Simulation summary

1. amorphous gallium zinc oxide with an atomic Ga:Zn ratio of 1:5, O atom (of a hydroxyl; neighbours Zn at 1.97 Å (which has 4 O), Zn at 2.04 Å (4 O), Zn at 2.12 Å (5 O); H at 0.987 Å; 0.99 Å from the defect) at interstitial H (charge +1; as a hydroxyl; nearest metals Zn at 2.4 Å, Zn at 2.4 Å, Zn at 2.5 Å, Zn at 2.5 Å and Zn at 2.7 Å), 1 eV broadening, energies calibrated against the measured ZnO peak: LAK with a full core hole on r2SCAN geometries (remark: such values missed their lab check; a learned potential made the glass) onset of the O K-edge absorption (where the cross-section reaches 0.25 Mb) 533.74 eV, centroid of the O K-edge absorption (over 528 to 548 eV) 539.41 eV, peak energy of the O K-edge absorption (1st of 2 peaks) 538.1 eV, peak energy of the O K-edge absorption (2nd of 2 peaks) 543.5 eV
2. monoclinic HfO2, C-Ca pair (C_O–Ca_Hf), charge -1, spin 1/2, on the O site with 3 Hf at a mean 2.08 Å, about C1 symmetry, nucleus: O with 3 Hf at 2.05 to 2.09 Å, 2.76 Å from the atom with the most spin: PBEsol on HSE06 geometries isotropic ¹⁷O hyperfine coupling a -10.6 MHz, axial ¹⁷O hyperfine coupling b (A∥ = a + 2b) -5.09 MHz, net spin on the atom (in its Voronoi cell) 0.034 electrons
3. bare AlN(10-10), N atom (in C9H24HfN3; bonded to 2 C and Hf) of reacted Hf(NEtMe)4 (split into C9H24HfN3 (on Al and N) and C3H8N (on Al)), coverage 0.59 per nm²: r2SCAN on r2SCAN+rVV10 geometries (remark: other products may be lower) Bader charge of N (ground state) -1.28 e, Bader charge of N (with the core hole, counting its charge) -1.21 e, adsorbate's gain of Bader electrons with the core hole (which overstates the charge transfer) 0.26
4. elementary step CH3CH2I* ⟶ CH3CHI* + H* on a Ru(0001) surface precovered with hexafluoroacetylacetonate at 1.3 nm⁻², 1.59 nm² cell, hfac: hexafluoroacetylacetonate: r2SCAN+rVV10//rev-vdW-DF2 (remark: not checked against measurements) reaction energy (each species adsorbed separately) -0.33 eV